Calculated properties

Q: What does LDA give for FeNbF6 (Fm-3m) (spins ferromagnetic)?
A: The net magnetic moment is 0.38 μB/atom.

Q: What does HISS give for NiTa2Se6 (C2/m)?
A: The calculated band gap is 0.00 eV.

Q: What does HISS+SOC give for TaAl8 (I4/mmm)?
A: The density of states within about 0.2 eV of the Fermi level is 0.469 states/eV per atom.

Q: What does GGA-PBEsol give for G-phase MnAl12 (+1.5% uniaxial strain along [111], other dimensions held)?
A: The calculated band gap is 0.00 eV.

Task: estimate the LDA (VWN) result for CoPtPdCu (P4mm) (spins up-up-down).
Answer: density of states within about 0.4 eV of the Fermi level 1.230 states/eV per atom, spin polarisation near the Fermi level -12.16 %, largest spin moment on one atom 1.845 μB and energy relative to the parallel start 178.0 meV per Co atom

Task: estimate the r²SCAN result for Na2MnF6 (P-31m) (no spin).
Answer: lattice constant a 5.299 Å, lattice constant c 4.496 Å, density 3.264 g/cm³ and mean distance to the nearest neighbour 1.912 Å

Task: estimate the r²SCAN result for TiTa4Hf5 (P4/mmm).
Answer: formation energy 0.20 eV/atom

Task: estimate the GGA-PBEsol result for NbV3O8 (P2/m).
Answer: mean distance from the Nb site to its 6 nearest neighbours 1.979 Å

Q: What does r²SCAN give for NbV2Ge6 (C222) (-1.5% biaxial strain in the (010) plane)?
A: The lattice constant a is 4.799 Å, the lattice constant b is 8.444 Å, the lattice constant c is 6.532 Å, the density is 7.912 g/cm³, the mean distance to the nearest neighbour is 2.567 Å and the shortest distance from V to its first shell of neighbours is 2.552 Å.

Task: estimate the GAM result for BaYSb (I4/mmm).
Answer: formation energy -0.51 eV/atom

Task: estimate the LAK result for Mg2La3LuO8 (Amm2) (remark: doubtful).
Answer: hole mass (harmonic mean over directions) 1.974 m_e

Task: estimate the SevenNet-0 (machine-learned potential) result for AuSeO3 (P2_1/m).
Answer: volume 14.4 Å³/atom

Task: estimate the mBEEF result for In4Ga2Te3Se3 (P3m1) (remark: doubtful: it includes the strain energy of another functional's geometry).
Answer: formation energy -0.48 eV/atom

Task: estimate the TM result for Ru5CoNi (R3m).
Answer: density of states within about 0.2 eV of the Fermi level 1.174 states/eV per atom, spin polarisation near the Fermi level -19.38 % and largest spin moment on one atom 1.704 μB

Q: What does GGA-PBEsol give for Rb2BaSn2Se4 (C2/m)?
A: The calculated band gap is 0.64 eV.

Q: What does LDA give for YSc2Pb4 (Immm) (remark: doubtful: it includes the strain energy of another functional's geometry)?
A: The formation energy is -0.31 eV/atom.